Calculated properties

Task: estimate the r2SCAN result for LuBiO4 (lutetium bismuth oxide) (C2/c).
Answer: lutetium phonon band centre 129 cm^-1, bismuth phonon band centre 147 cm^-1 and oxygen phonon band centre 413 cm^-1

Q: What does r2SCAN give for Zn(OH)2 (P212121) (at 300 K)?
A: The third- to second-order force ratio F_3/F_2 in percent at classical thermal displacements is 23, the percentage contribution of four-phonon processes to the scattering of heat-carrying phonons is 14 and the wave-like tunneling share of κ_L in percent is 4.

Task: estimate the r2SCAN+rVV10 result for ordered Hg0.25Cd0.75S (P-43m) (remark: without LO-TO splitting).
Answer: top zone-centre optical mode 290 cm^-1

Task: estimate the r2SCAN and r2SCAN+rVV10 result for the Sr-Ca-Bi compound SrCa8Bi6 (R-3).
Answer: ε_s 15